Computed values

[VO(C2H5NO2)(OH)2(H2O)2]⁺ cation in water, distorted octahedral, singlet, ligand bound by 1 carboxyl O, protonated at amine N; ligand, in any protonation state: glycinate by ωB97M-V/SMD//B3LYP-D4 with no outer waters → V–O(carboxy) WBI 0.41, WBI(V–O_oxo) 2.14, min. V–O(hydroxo) Wiberg bond order (WBO) 0.91, largest V–O(hydroxo) Wiberg bond index 0.97, smallest Wiberg bond order among the V–OH2 bonds 0.14, maximum vanadium–water bond order (Wiberg) 0.24